Computed values

compound & system & functional & remark & result \\
\hline
V_O in amorphous In-Ga-Zn-O (In:Ga:Zn = 2:3:1 at. ratio) & number of atoms: 174, sample index: 7 & HSE06 (relaxed in HSE06) + transition-state theory with r2SCAN prefactors & a learned potential made the glass; not checked against measurements; a lower path may be missing & effective activation energy of defect diffusion, charge state +2, 100 to 400 °C 1.76 eV; base-10 logarithm of the diffusivity prefactor D$_{0}$ in cm²/s in the +2 charge state, 100–400 °C -0.3 \\
interstitial H in amorphous InGaZnO4 of low density (5.53 g/cm³) & 168-atom sample no. 6 & HSE06 (relaxed in HSE06) + transition-state theory with r2SCAN prefactors & a learned potential made the glass; the activation energy is too high, to judge by measurements & effective activation energy of defect diffusion, charge state +1, 100 to 400 °C 1.24 eV; base-10 logarithm of the diffusivity prefactor D$_{0}$ in cm²/s in the +1 charge state, 100–400 °C -3.1 \\
interstitial H in amorphous In-Zn oxide (In:Zn = 1:5) & 150-atom sample no. 3 & HSE06 + transition-state theory with r2SCAN prefactors & a learned potential made the glass; the activation energy is too high, to judge by measurements & effective activation energy of defect diffusion, charge state +1, 100 to 400 °C 1.14 eV; base-10 logarithm of the diffusivity prefactor D$_{0}$ in cm²/s in the +1 charge state, 100–400 °C -1.2 \\
V_O in amorphous In-Ga-Zn-O (In:Ga:Zn = 1:1:2 at. ratio) & number of atoms: 162, sample index: 2 & HSE06 + transition-state theory with r2SCAN prefactors & a learned potential made the glass; not checked against measurements & effective activation energy of defect diffusion, charge state +2, 100 to 400 °C 1.39 eV; base-10 logarithm of the diffusivity prefactor D$_{0}$ in cm²/s in the +2 charge state, 100–400 °C -1.0 \\
oxygen vacancy in amorphous mixed Ga–Zn oxide, metal ratio Ga:Zn = 2:1 & number of atoms: 168, sample index: 4 & HSE06 + transition-state theory with r2SCAN prefactors & a learned potential made the glass; not checked against measurements & effective activation energy of defect diffusion, charge state +2, 100 to 400 °C 1.38 eV; base-10 logarithm of the diffusivity prefactor D$_{0}$ in cm²/s in the +2 charge state, 100–400 °C -1.8 \\
H at an interstitial site in amorphous In-Ga-Zn oxide (In:Ga:Zn = 3:1:1 at. ratio) & number of atoms: 168, sample index: 1 & HSE06 (relaxed in HSE06) + transition-state theory with r2SCAN prefactors & a learned potential made the glass; the activation energy is too high, to judge by measurements & effective activation energy of defect diffusion, charge state +1, 100 to 400 °C 1.24 eV; base-10 logarithm of the diffusivity prefactor D$_{0}$ in cm²/s in the +1 charge state, 100–400 °C -1.4 \\
V_O in amorphous In-Ga-Zn-O (In:Ga:Zn = 2:1:2 at. ratio) & number of atoms: 161, sample index: 2 & r2SCAN + transition-state theory & a learned potential made the glass; not checked against measurements & effective activation energy of defect diffusion, charge state +2, 100 to 400 °C 1.31 eV; base-10 logarithm of the diffusivity prefactor D$_{0}$ in cm²/s in the +2 charge state, 100–400 °C -1.3 \\
an O vacancy in amorphous In-Ga-Zn oxide (In:Ga:Zn = 10:1:1) & 177-atom sample no. 6 & HISS + transition-state theory with r2SCAN prefactors & a learned potential made the glass; not checked against measurements; corrected for the glass's own relaxation & effective activation energy of defect diffusion, charge state +2, 100 to 400 °C 0.96 eV; base-10 logarithm of the diffusivity prefactor D$_{0}$ in cm²/s in the +2 charge state, 100–400 °C -1.4 \\